Calculated properties

Fr4HgAs2 (R-3m) was studied in r2SCAN+rVV10, where its electron band mass equals 0.24 m₀.